molybdenum in #229, ordered alloy with S on 1 of 16 Mo sites, neutral Mo15S cell of symmetry P4mm, in tension along [100], other stresses relaxed by r²SCAN (remark: the cell distorts with no load, and only one orientation of that was followed) -> lateral strain normal to both the tensile axis and [010] at 15% elongation -3.5 %, lateral strain normal to both the tensile axis and [010] at 17.5% elongation -4.1 %, lateral strain normal to both the tensile axis and [010] at 20% elongation -4.9 %
tungsten in #229, ordered alloy with S on 1 of 16 W sites, neutral W15S cell of symmetry P4mm, in tension along [100], other stresses relaxed by r²SCAN (remark: the cell distorts with no load, and only one orientation of that was followed) -> lateral strain normal to both the tensile axis and [010] at 1% elongation -0.3 %, lateral strain normal to both the tensile axis and [010] at 2.5% elongation -0.7 %, lateral strain normal to both the tensile axis and [010] at 5% elongation -1.3 %, lateral strain normal to both the tensile axis and [010] at 7.5% elongation -1.9 %, lateral strain normal to both the tensile axis and [010] at 8.8% elongation -2.3 %, lateral strain normal to both the tensile axis and [010] at 10% elongation -2.6 %